rev-vdW-DF2 gives CCHCHC adsorbed on the Mo(110) surface a d(C_ads–Mo_surf), shortest of 2.02 Å, a maximum C–C bond distance in the adsorbate of 1.45 Å and an adsorbate C–H bond length of 1.10 Å.